polar o-phase (Pca21) HfO2 (100) film with 6 layers of metal ions and vacuum on both sides, polar axis c, 1×2 cell, bare, doped with 1 Ce for Hf per 51 Å² cell, dopants in the middle layers | r2SCAN on r2SCAN+rVV10 geometries (remark: not checked against measurements) | solution energy (taking up fluorite CeO2 and giving off monoclinic HfO2) 0.681 eV per Ce | magnitude of the change on doping in the vacuum-level step 0.10 eV